First-principles data

[r2SCAN meta-GGA] orthorhombic GaPtTm (Pnma) (remark: metallic, and in good metals electrons carry most of the heat): ratio of bulk modulus to shear modulus = 3.57, longitudinal elastic wave velocity (vl) = 3.74 km s⁻¹, transverse speed of sound = 1.69 km s⁻¹, average acoustic velocity = 1.90 km s⁻¹, Debye temperature θD = 213 K, minimum phonon thermal conductivity = 0.56 W/m·K
[r2SCAN+U shifted to the HSE06 gap] tetragonal VSrO3 (P4/mbm): n(0) = 2.47, ion-clamped dielectric constant = 6.08, refractive index n (λ = 589 nm) = 2.76, Δn (long-wavelength limit) = 0.193, birefringence Δn at 589 nm = 0.381, energy at which direct absorption first reaches 1 per micrometre = 2.70 eV